DFT-PBEsol run on rock-salt TiN (Fm-3m), Mn migration by the vacancy mechanism, path: the lowest for long-range travel, on Ti's site, paired with a vacancy of Ti (remark: a rival form or path lies close; not checked against measurements) finished: migration barrier at a hydrostatic volume change of +1.5% = 3.132 eV